Calculated properties

biaxially strained Cl-covered Si(001)-(2×1), ε = +3.0%, reaction H(g) + Cl* → HCl(g) (abstraction by a radical) at a surface Si atom, 2.51 nm² simulation cell; transition-state theory on HSE06-D3(BJ)//r2SCAN+rVV10 (remark: r2SCAN+rVV10 missed its lab check on barriers); log10 of the reaction rate per free site in s⁻¹ from the gas at 1 Torr and 400 °C: 3.4; log10 of the reaction rate per free site in s⁻¹ from the gas at 1 Torr and 600 °C: 4.0; log10 of the reaction rate per free site in s⁻¹ from the gas at 1 Torr and 800 °C: 4.4; log10 of the reaction rate per free site in s⁻¹ from the gas at 1 Torr and 1000 °C: 4.7
low-cristobalite SiO2(101) with 4.9 F per nm², ligand transfer F* + SiCl3(CH3) → Cl* + SiFCl2(CH3), which hands Cl to a top Si atom (originally bonded to 3 O and 1 F), in-plane supercell area: 1.63 nm2; transition-state theory on RPBE//r2SCAN+rVV10 (remark: r2SCAN+rVV10 missed its lab check on barriers); log10 of the reaction rate per free site (s⁻¹) from the gas at 1 Torr and 150 °C: -29.9; log10 of the reaction rate per free site (s⁻¹) from the gas at 1 Torr and 250 °C: -24.1; log10 of the reaction rate per free site (s⁻¹) from the gas at 1 Torr and 350 °C: -20.1
Si0.5Ge0.5(100) (2×1) reconstruction with one F on each atom of the dimers, etch step (*Ge)2(*SiF)GeF + HF(g) → (*Ge)2GeF2 + *SiHF (HF breaking the Ge-Si dimer bond), in-plane supercell area: 1.22 nm2; transition-state theory on rev-vdW-DF2//r2SCAN+rVV10 (remark: r2SCAN+rVV10 missed its lab check on barriers; one random arrangement of the alloy); log10 of the reaction rate per free site (s⁻¹) from the gas at 1 Torr and 25 °C: -14.3; log10 of the reaction rate per free site (s⁻¹) from the gas at 1 Torr and 250 °C: -6.8; log10 of the reaction rate per free site (s⁻¹) from the gas at 1 Torr and 600 °C: -2.7; common logarithm of the elementary-step rate constant in s⁻¹ at 25 °C, referenced to the adsorbed state: -9.4; common logarithm of the elementary-step rate constant in s⁻¹ at 250 °C, referenced to the adsorbed state: 0.2; common logarithm of the elementary-step rate constant in s⁻¹ at 600 °C, referenced to the adsorbed state: 5.4